DFT results

formula	symmetry	system	theory	remark	result
L21 AlNbNi<sub>2</sub>	-	He at an interstitial site (He<sub>i</sub>)	DFT-r2SCAN	-	He binding energy (one added atom) -4.31 eV; effective volume of one added helium atom 9.7 Å³; He-induced change in net cell magnetic moment (one atom added) 0.00 μB
pyrochlore Y2Ti2O7	Fd-3m	interstitial He	SCAN	in a cell of 22 atoms	He binding energy (one added atom) -1.26 eV; effective volume of one added helium atom 3.2 Å³
Cu13Ge2	P-1	interstitial He	DFT-r2SCAN	-	He binding energy (one added atom) -3.55 eV; effective volume of one added helium atom 12.6 Å³; He-induced change in net cell magnetic moment (one atom added) 0.00 μB
TiZr<sub>2</sub>N<sub>2</sub>	C2/m, No. 12	He at an interstitial site (He<sub>i</sub>)	DFT-r2SCAN	-	He binding energy (one added atom) -2.72 eV; effective volume of one added helium atom 4.3 Å³; He-induced change in net cell magnetic moment (one atom added) 0.00 μB
Co9Ge4B2	I-42m	interstitial He	DFT-r2SCAN	-	He binding energy (one added atom) -2.74 eV; effective volume of one added helium atom 5.3 Å³; He-induced change in net cell magnetic moment (one atom added) 0.26 μB
HfZr5N3	Cmmm	interstitial He	DFT-r2SCAN	-	He binding energy (one added atom) -2.68 eV; effective volume of one added helium atom 1.9 Å³; He-induced change in net cell magnetic moment (one atom added) 0.00 μB
ordered Cd<sub>0.5</sub>Zn<sub>0.5</sub>Te	P-4m2, No. 115	He at an interstitial site (He<sub>i</sub>)	r2SCAN+rVV10	-	He binding energy (one added atom) -0.36 eV; effective volume of one added helium atom 4.0 Å³; He-induced change in net cell magnetic moment (one atom added) 0.00 μB
TaHf<sub>4</sub>N<sub>4</sub>	I4/m, No. 87	He at an interstitial site (He<sub>i</sub>)	DFT-r2SCAN	-	He binding energy (one added atom) -3.81 eV; effective volume of one added helium atom 4.3 Å³; He-induced change in net cell magnetic moment (one atom added) 0.00 μB
IrPt2	P-3m1	interstitial He	DFT-r2SCAN	-	He binding energy (one added atom) -5.12 eV; effective volume of one added helium atom 9.3 Å³; He-induced change in net cell magnetic moment (one atom added) 0.00 μB
Ru<sub>2</sub>MgO<sub>6</sub>	P4<sub>2</sub>/mnm, No. 136	He at an interstitial site (He<sub>i</sub>)	DFT-r2SCAN	-	He binding energy (one added atom) -1.46 eV; effective volume of one added helium atom 2.1 Å³; He-induced change in net cell magnetic moment (one atom added) 0.00 μB
Fe<sub>2</sub>Y<sub>3</sub>Si<sub>3</sub>	Cmcm, No. 63	He at an interstitial site (He<sub>i</sub>)	DFT-r2SCAN	in a cell of 32 atoms	He binding energy (one added atom) -1.25 eV; effective volume of one added helium atom 3.8 Å³
strontium peroxide (SrO<sub>2</sub>)	I4/mmm, No. 139	He at an interstitial site (He<sub>i</sub>)	DFT-r2SCAN	in a cell of 15 atoms	He binding energy (one added atom) -0.72 eV; effective volume of one added helium atom 22.8 Å³
Rh<sub>6</sub>Sc<sub>2</sub>P	Fm-3m, No. 225	He at an interstitial site (He<sub>i</sub>)	DFT-r2SCAN	-	He binding energy (one added atom) -3.18 eV; effective volume of one added helium atom 8.0 Å³; He-induced change in net cell magnetic moment (one atom added) 0.00 μB
ThLa<sub>4</sub>N<sub>5</sub>	I4/m, No. 87	He at an interstitial site (He<sub>i</sub>)	DFT-r2SCAN	-	He binding energy (one added atom) -1.43 eV; effective volume of one added helium atom 4.7 Å³; He-induced change in net cell magnetic moment (one atom added) 0.00 μB
Pt<sub>3</sub>NiSi<sub>4</sub>	P2<sub>1</sub>/m, No. 11	He at an interstitial site (He<sub>i</sub>)	DFT-r2SCAN	-	He binding energy (one added atom) -2.94 eV; effective volume of one added helium atom 5.5 Å³; He-induced change in net cell magnetic moment (one atom added) 0.00 μB
Sc5Ni4Si6	Immm	interstitial He	DFT-r2SCAN	-	He binding energy (one added atom) -1.75 eV; effective volume of one added helium atom 4.5 Å³; He-induced change in net cell magnetic moment (one atom added) 0.00 μB
Nd3SbTe2	Immm	interstitial He	r2SCAN+rVV10	4f moments left out	He binding energy (one added atom) -1.37 eV; effective volume of one added helium atom 8.3 Å³; He-induced change in net cell magnetic moment (one atom added) 0.00 μB
ordered Hf<sub>0.2</sub>Zr<sub>0.8</sub>C	I4/mmm, No. 139	He at an interstitial site (He<sub>i</sub>)	DFT-r2SCAN	-	He binding energy (one added atom) -4.24 eV; effective volume of one added helium atom 5.2 Å³; He-induced change in net cell magnetic moment (one atom added) 0.00 μB
Ti<sub>2</sub>MnMgO<sub>6</sub>	R3, No. 146	He at an interstitial site (He<sub>i</sub>)	DFT-r2SCAN	in a cell of 20 atoms	He binding energy (one added atom) -1.19 eV; effective volume of one added helium atom 3.0 Å³
Zr<sub>5</sub>O<sub>2</sub>N	C2/c, No. 15	He at an interstitial site (He<sub>i</sub>)	DFT-r2SCAN	-	He binding energy (one added atom) -2.65 eV; effective volume of one added helium atom 5.0 Å³; He-induced change in net cell magnetic moment (one atom added) 0.00 μB
Cu<sub>4</sub>Ge	I4/m, No. 87	He at an interstitial site (He<sub>i</sub>)	DFT-r2SCAN	-	He binding energy (one added atom) -3.54 eV; effective volume of one added helium atom 13.5 Å³; He-induced change in net cell magnetic moment (one atom added) 0.00 μB
Mo<sub>2</sub>Si	I4/mcm, No. 140	He at an interstitial site (He<sub>i</sub>)	DFT-r2SCAN	-	He binding energy (one added atom) -4.23 eV; effective volume of one added helium atom 6.8 Å³; He-induced change in net cell magnetic moment (one atom added) 0.00 μB
cubic NiP2	Pa-3	interstitial He	DFT-r2SCAN	in a cell of 24 atoms	He binding energy (one added atom) -3.21 eV; effective volume of one added helium atom 6.7 Å³
orthorhombic nickel monosilicide	Pnma, No. 62	He at an interstitial site (He<sub>i</sub>)	DFT-r2SCAN	-	He binding energy (one added atom) -3.95 eV; effective volume of one added helium atom 7.4 Å³; He-induced change in net cell magnetic moment (one atom added) 0.00 μB